monoclinic Nb$_5$GaSn$_2$ in C2/c, no. 15 by r2SCAN => density of states within about 0.4 eV of the Fermi level 0.567 states/eV per atom
La2CuSbS5 in Ima2, Ge substituting for Sb, 1 in 4 by r2SCAN => lattice constant a 13.28 Å, lattice constant b 7.582 Å, lattice constant c 7.699 Å, mean distance from the doped site to its 4 nearest neighbours 2.568 Å, change in volume per atom -0.576 %